NpNi2 in Fd-3m, no. 227 | r²SCAN | unscreened Drude plasma energy 2.12 eV | lowest plasmon frequency 14.23 eV | localized surface plasmon resonance quality factor −ε_1/ε_2 at 633 nm 0.01 | absorptance averaged over the solar spectrum in the opaque limit 38 % | T_vis of a 10 nm film 17 % | average imaginary part of the interband relative permittivity (800–2500 nm) 59
Au2SeCl2 in P-1, no. 2 | HSE | computed energy gap 0.48 eV
S2BrCl in P1, no. 1 | r2SCAN+rVV10 | electron effective mass in a direction tilted 15 degrees from the a axis 0.92 m0 | electron effective mass at 15° from the normal to the ab plane 2.5 m0
K3YBi2Te6 in C2/m, no. 12 | r2SCAN shifted to the HSE06 gap+SOC | long-wavelength index of refraction 3.17 | optical dielectric constant 10.1 | real part of the complex refractive index at 589 nm 3.35 | birefringence in the long-wavelength limit 0.471 | birefringence Δn at 589 nm 0.095 | optical absorption edge at 1 μm⁻¹ (direct transitions only) 1.70 eV